{"compound": "Sr₂LuSbO₆", "space_group": "C2/m, no. 12", "method": "DFT-PBEsol", "shear modulus (Hill average) [GPa]": 72.12, "Young's modulus (Hill average) [GPa]": 186.1, "Poisson's ratio (Hill average)": 0.290, "longitudinal speed of sound in a polycrystal [km/s]": 5.958, "transverse speed of sound in a polycrystal [km/s]": 3.238}
{"compound": "Ge₂MgSSe₂", "space_group": "P3̄m1, no. 164", "method": "B1WC", "calculated band gap [eV]": 0.98}
{"compound": "GdO2", "space_group": "C2/m", "method": "DFT-PBEsol", "volume [Å³ per atom]": 13.2}
{"compound": "A15 Nb₃Sn", "system": "biaxially strained by -3% in the (110) plane, cell otherwise fixed", "method": "r²SCAN-L", "remark": "doubtful: the cells may differ in a second way, such as a distortion that only some of them made, so their differences needn't come from the stated change", "density of states within about 0.2 eV of the Fermi level [states/eV per atom]": 1.267}
{"compound": "Mo₂Re₂FeCoGa₂", "space_group": "P4̄m2, no. 115", "method": "DFT-PBEsol", "net moment [μB per atom]": 0.02}
{"compound": "Co₃Al₂Se₆", "space_group": "R3, no. 146", "system": "magnetic configuration: parallel", "method": "DFT-HSE06", "largest spin moment on one atom [μB]": 2.502}
{"compound": "Ag3Cu2NiSn2", "space_group": "R3m", "system": "at 12 GPa", "method": "DFT-r2SCAN", "density of states within about 0.2 eV of the Fermi level [states/eV per atom]": 0.288}
{"compound": "ordered Mg₀.₂Zn₀.₈Se₀.₂Te₀.₈", "space_group": "R3m, no. 160", "method": "PET-OMat-S+D3(BJ) (machine-learned potential)", "bulk modulus [GPa]": 47}
{"compound": "UNi₂B₂C", "space_group": "I4/mmm, no. 139", "system": "+2.25% uniaxial deformation along [110], cell otherwise fixed", "method": "PBEsol+SOC", "calculated band gap [eV]": 0.00}
{"compound": "CuAuLi8", "space_group": "I41/a", "system": "-1% biaxial strain in the (001) plane", "method": "DFT-r2SCAN", "lattice constant a [Å]": 8.713, "lattice constant c [Å]": 8.347, "density [g/cm³]": 3.313, "mean distance to the nearest neighbour [Å]": 2.694, "shortest distance from Au to its first shell of neighbours [Å]": 2.734, "longest distance from Au to its first shell of neighbours [Å]": 2.817}
{"compound": "VCoSi", "space_group": "R3̄m, no. 166", "method": "DFT-HSE06", "calculated smallest direct gap [eV]": 0.898, "hole mass (harmonic mean over directions) [m_e]": 0.922, "shear modulus (Hill average) [GPa]": 94.64, "Young's modulus (Hill average) [GPa]": 245.8, "elastic constant C11 [GPa]": 314.3, "elastic constant C12 [GPa]": 151.0}
{"compound": "PbZn3SeTe3", "space_group": "Amm2", "method": "PET-OMat-S (machine-learned potential)", "energy of formation [eV per atom]": -0.36}
{"compound": "SnSTe", "space_group": "P3m1, no. 156", "method": "rVV10", "energy of formation [eV per atom]": -0.21}
{"compound": "BeMg₃Te₄", "space_group": "P4̄m2, no. 115", "method": "SevenNet-0 (machine-learned potential)", "lowest optical phonon at the zone centre (negative if imaginary) [cm⁻¹]": 45.39}
{"compound": "Sr₂Ti₂Sb₂OF₂", "space_group": "I4/mmm, no. 139", "system": "biaxially strained by +2% in the (001) plane, cell otherwise fixed", "method": "DFT-PBEsol", "density of states within about 0.2 eV of the Fermi level [states/eV per atom]": 0.425, "energy relative to the unstrained cell [meV/atom]": 9.492, "mean in-plane stress, positive in tension [GPa]": 3.987}
{"compound": "U2RhC2", "space_group": "I4/mmm", "method": "DFT-r2SCAN", "net moment [μB per atom]": 0.54}
{"compound": "TiSnS₂Se₂", "space_group": "P3̄m1, no. 164", "method": "vdW-DF-cx", "calculated band gap [eV]": 0.00}
{"compound": "Cr2Fe", "space_group": "Fmmm", "method": "MVS", "calculated band gap [eV]": 0.00}
{"compound": "Co₂CuAl₄", "space_group": "R3̄m, no. 166", "method": "LAK", "density of states within about 0.2 eV of the Fermi level [states/eV per atom]": 0.276}
{"compound": "AgLi₂AcBi₂", "space_group": "P3̄m1, no. 164", "method": "DFT-r2SCAN", "calculated band gap [eV]": 0.43}
{"compound": "FeCoNi₂", "space_group": "Pmm2, no. 25", "method": "MACE-MPA-0 (machine-learned potential)", "lowest optical phonon at the zone centre (negative if imaginary) [cm⁻¹]": 140.5}
{"compound": "La₆InGa₂", "space_group": "P6̄2m, no. 189", "method": "DFT (LDA)", "density of states within about 0.2 eV of the Fermi level [states/eV per atom]": 0.910}
{"compound": "ordered Zn₀.₂₅Cd₀.₇₅S₀.₈₇₅Se₀.₁₂₅", "space_group": "P3m1, no. 156", "method": "GLLB-SC", "hole mass (harmonic mean over directions) [m_e]": 0.530}
{"compound": "ordered CoGa₀.₈Al₀.₂", "space_group": "P4/mmm, no. 123", "system": "ε_[110] = -1.5%, uniaxial", "method": "DFT-HSE06", "energy relative to the unstrained cell [meV/atom]": 2.400, "uniaxial stress, positive in tension [GPa]": -4.451}